Ca₂Rh (space group I4/mcm) was studied in OFR2 (remark: doubtful: it includes the strain energy of another functional's geometry), where its relative energy E_rel (reference: Fm3̄m structure) equals -108.2 meV atom⁻¹.
Within r²SCAN+rVV10, Cu₂Ge (space group Pnma) (remark: doubtful: it includes the strain energy of another functional's geometry) is found to have a relative energy E_rel (reference: Fm3̄m structure) of -61.50 meV atom⁻¹.
FeCo₇ (space group Pmmm) was studied in PBEsol+SOC (remark: doubtful: it includes the strain energy of another functional's geometry), where its relative energy E_rel (reference: Fm3̄m structure) equals 4.98 meV atom⁻¹.